DFT results

Task: estimate the harmonic transition-state theory on r2SCAN+rVV10//rev-vdW-DF2 result for the reaction AlH2(hfac)* → AlH(hfac)* + H* on Ru(0001) (hfac: hexafluoroacetylacetonate) (remark: the same calculation in rev-vdW-DF2 missed its lab check on barriers).
Answer: log10 of the forward rate constant in s⁻¹ (200 °C) 12.7, log10 of the forward rate constant in s⁻¹ (300 °C) 12.7, log10 of the forward rate constant in s⁻¹ (400 °C) 12.7, log10 of the backward rate constant in s⁻¹ (300 °C, per site at unit coverages) 10.1 and log10 of the reaction probability per collision from the gas (300 °C) 0.0

Task: estimate the harmonic transition-state theory on RPBE//rev-vdW-DF2 result for the reaction cyclo[C(CH2)CHCHCHCHCH]* + O* → cyclo[C(CH)CHCHCHCHCH]* + OH* on Mo(110).
Answer: log10 of the forward rate constant in s⁻¹ (200 °C, per site at unit coverages) -2.9, log10 of the forward rate constant in s⁻¹ (300 °C, per site at unit coverages) -0.2, log10 of the forward rate constant in s⁻¹ (400 °C, per site at unit coverages) 1.7 and log10 of the backward rate constant in s⁻¹ (300 °C, per site at unit coverages) 9.1

Task: estimate the harmonic transition-state theory on r2SCAN+rVV10//rev-vdW-DF2 result for the reaction CF3C(O)O* → CF2C(O)O* + F* on Rh(211) (remark: the same calculation in rev-vdW-DF2 missed its lab check on barriers; the energy of spin polarization is rev-vdW-DF2's; the slab's lower magnetic state isn't used).
Answer: log10 of the forward rate constant in s⁻¹ (200 °C) -1.0, log10 of the forward rate constant in s⁻¹ (300 °C) 1.5, log10 of the forward rate constant in s⁻¹ (400 °C) 3.3 and log10 of the backward rate constant in s⁻¹ (300 °C, per site at unit coverages) -2.9